| Crystal | Case | Theory | Remark | Shortest bond length Ru-Ru [Å] | Longest bond length Ru-Ru [Å] | Shortest bond length Ru-C (to the adsorbate) [Å] | Longest bond length Ru-C (to the adsorbate) [Å] |
|---|---|---|---|---|---|---|---|
| clean (0001) surface of ruthenium | surface Ru atom (bonded to 9 Ru, and to 2 C of the adsorbate; 0.1 Å above the adsorbate-free surface's top heavy atom; one of 2 alike) beside intact adsorbed RuCp2, coverage 0.99 per nm² | r2SCAN+rVV10 | partly dissociated, with a bond stretched by over 18% | 2.62 | 2.74 | 2.20 | 2.24 |